Formula  System  Theory  Remark  Result
α-cristobalite SiO2(101) with 4.9 F atoms per nm²  ligand transfer F* + Ga(NMe2)3 → NMe2* + GaF(NMe2)2, which hands NMe2 to a top Si atom (originally bonded to 3 O and 1 F), 1.63 nm² supercell  ωB97M-V//r2SCAN+rVV10  not checked against measurements  initial-state adsorption energy E_ads (negative values indicate binding) -0.72 eV; ΔE_rxn (separated reactants → separated products) -0.10 eV; E(adsorbed products) − E(separated reactants) -0.81 eV; desorption energy of the gaseous reaction product 0.71 eV
hydrogen-passivated Si(100)-2×1 surface with one hydrogen atom on each dimer atom  etch step (*Si)2(*SiH)Si• + CH2F2(g) → (*Si)2(*SiH)SiF + CH2F(g) (the dangling bond taking F from CH2F2), cell area 1.18 nm²  HSE06-D3(BJ)//r2SCAN+rVV10  not checked against measurements  binding energy of the reactant to the surface (negative if bound) -0.18 eV; ΔE (separated reactants → separated products) -0.48 eV; final-state energy relative to the separated reactants (products still adsorbed) -0.67 eV; energy required to desorb the volatile reaction product 0.18 eV
Ge(111) covered by 1 ML H (one per top Ge atom)  etch step (*Ge)GeH2(OH) + H(g) → *Ge• + GeH3(OH)(g) (H• breaking the last Ge-Ge back bond), 1.25 nm² supercell  HSE06-D3(BJ)//r2SCAN+rVV10 with a CCSD(T) cluster correction  not checked against measurements  initial-state adsorption energy E_ads (negative values indicate binding) 0.00 eV; ΔE_rxn (separated reactants → separated products) -0.86 eV; E(adsorbed products) − E(separated reactants) -1.16 eV; desorption energy of the gaseous reaction product 0.30 eV
β-Si3N4(0001) with 6.0 NH2 and 6.0 NH per nm²  reaction N-H* + Sb(NMe2)3 → N-Sb(NMe2)2* + HNMe2 (first ligand exchange), 1.50 nm² cell  HSE06-D3(BJ)//r2SCAN+rVV10  not checked against measurements  binding energy before reaction (negative if bound) -0.81 eV; ΔE_rxn from the separated reactants to the separated products -0.70 eV; reaction energy ΔE, separated reactants → separated products, at the most favorable site found -0.75 eV; reaction energy excluding product desorption (separated reactants to adsorbed products) -0.23 eV